{"compound": "TaNi₂Te₂Se", "space_group": "P2₁/m", "method": "r²SCAN+rVV10", "bulk modulus [GPa]": 35}
{"compound": "MnRh₆SiAs₃", "space_group": "P6̄m2", "method": "r²SCAN", "bulk modulus [GPa]": 203}
{"compound": "Ti₃NiC", "space_group": "Cmcm", "method": "r²SCAN", "bulk modulus [GPa]": 175}
{"compound": "CaY2Sb2", "space_group": "P4/mbm", "method": "r²SCAN+rVV10", "bulk modulus [GPa]": 61}
{"compound": "Ca₂Ir₄ZnSi₃", "space_group": "P4̄m2", "method": "r²SCAN", "bulk modulus [GPa]": 162}
{"compound": "Ag₅In", "space_group": "R32", "method": "r²SCAN", "bulk modulus [GPa]": 98}
{"compound": "lead zirconate titanate 50/50 (Pb₂ZrTiO₆)", "space_group": "R3", "measured": "PbZr0.5Ti0.5O3 (alloy): bulk modulus 76 GPa (ceramic, sample possibly porous)", "method": "r²SCAN", "bulk modulus [GPa]": 92}
{"compound": "GaAl2CrS6", "space_group": "C2/c", "method": "r²SCAN", "bulk modulus [GPa]": 84}
{"compound": "IrIn₆Sb₂", "space_group": "P6̄2m", "method": "r²SCAN+rVV10", "bulk modulus [GPa]": 66}
{"compound": "YbMg2", "space_group": "P63/mmc", "method": "r²SCAN", "bulk modulus [GPa]": 34}
{"compound": "Hf3Co8Ga", "space_group": "R3m", "method": "r²SCAN", "bulk modulus [GPa]": 178}
{"compound": "Mg₄TaNb₃N₈", "space_group": "R3̄m", "method": "r²SCAN", "bulk modulus [GPa]": 228}